First-principles data

At the DFT-HSE06 level, an O vacancy with added N near the interface of orthorhombic HfO2(100) on amorphous SiO2 (0.7 Å into the orthorhombic HfO2 from interface 1) (remark: one site in one model) shows a total spin moment in charge state +1 of 0.00 Bohr magnetons, a minimum bond length at the N atom (N–O bond), charge state +1 of 1.503 Å and an IAO charge of the N atom, charge state +1 of -0.56 e.

According to r2SCAN on r2SCAN+rVV10 geometries, an F atom (bonded to C, and to Si of the surface) of intact adsorbed hexafluorobutadiene on bare β-Si3N4(0001) (coverage 0.67 per nm²) (remark: the surface is metastable, as it has a lower form; at best metastable, as a reacted form is lower) has a net Bader charge of the fluorine atom in the ground state of -0.70 e.

According to rev-vdW-DF2, Al(CH3)I2 adsorbed on Al/Cu-terminated θ-CuAl2(101) (remark: some starts fell apart, so it may be short-lived) has a nearest surface Cu distance from adsorbate Al of 2.37 Å, a minimum Al-Al bond length between adsorbate and surface of 3.10 Å, a nearest surface Al distance from adsorbate I of 2.72 Å, an intramolecular Al–C bond length of the adsorbed species of 1.96 Å, an intramolecular C–H bond length of the adsorbed species of 1.10 Å and a d_max(Al-I) within the adsorbate of 2.83 Å.

According to HSE06+D3(BJ), V_W near the a-HfO2/1L-WSe2 interface (depth 3.2 Å in the WSe2 monolayer from interface 1, 6 Se neighbours) (remark: one site in one model; the defect moves or rebonds away from this site; this method missed its lab check) has a Fermi contact coupling of 77Se at the atom carrying the most spin, charge state +3 of 11.4 MHz.

According to DFT-r2SCAN, TaN [P-62m] (ε-phase structure, in tension along [10-10], other stresses relaxed) has a true stress σ at a tensile strain of 15% of 47.2 GPa, a true stress σ at a tensile strain of 17.5% of 50.6 GPa, a true stress σ at a tensile strain of 20% of 52.1 GPa, a true stress σ at a tensile strain of 22.5% of 51.8 GPa and a true stress σ at a tensile strain of 25% of 42.5 GPa.

At the DFT-r2SCAN level, a Ga atom (bonded to 5 O at 1.86 to 2.02 Å) (the 2nd highest in coupling of 3 such) in amorphous In-Ga oxide (In:Ga = 1:5) (defect-free, quenched sample 7) (remark: such values missed their lab check; a learned potential made the glass) shows a gallium-71 quadrupolar coupling C_Q of 10.8 MHz and an asymmetry ηQ of the quadrupole coupling tensor of 0.73.

According to LAK with a full core hole on r2SCAN geometries, an O atom (neighbours Ga at 1.85 Å (which has 4 O), Ga at 1.90 Å (5 O), In at 2.12 Å (6 O); 3.77 Å from the defect) at an O vacancy (charge +2; the missing O was bonded to 2 Ga and 1 Zn; nearest metals Zn at 2.0 Å, Ga at 2.4 Å, Ga at 3.0 Å, Zn at 3.5 Å and In at 3.6 Å) in amorphous In-Ga-Zn oxide (In:Ga:Zn = 1:4:1) (1 eV broadening, energy scale calibrated to ZnO's measured peak) (remark: such values missed their lab check; a learned potential made the glass) has an oxygen K-edge photoabsorption onset (defined by σ reaching 0.25 Mb) of 532.14 eV, a centre of gravity of the oxygen K-edge X-ray absorption spectrum over 528–548 eV of 539.18 eV, an O K-edge XAS peak position (1st of 2 peaks) of 534.0 eV and an energy of the 2nd of 2 peaks in the O K-edge XANES of 540.2 eV.

According to harmonic transition-state theory on RPBE//rev-vdW-DF2, CH3CH2OH* → CH2CH2OH* + H* on ethylbenzene-precovered Mo(110) (1.7 molecules/nm²) (1.75 nm² cell, PhEt: ethylbenzene) (remark: the search may have missed a lower arrangement of the layer) has a log10 of the backward rate constant in site⁻¹ s⁻¹ at 300 °C and unit coverages of 3.3.